When the IrAl(110) slab with one Pd atom substituted at the Ir site 4.4 Å below its Al/Ir-terminated surface is calculated with rev-vdW-DF2 (remark: this method missed its lab check on pure metals), the substitution energy (Pd taken from solid Pd, Ir returned to solid Ir) is 0.37 eV.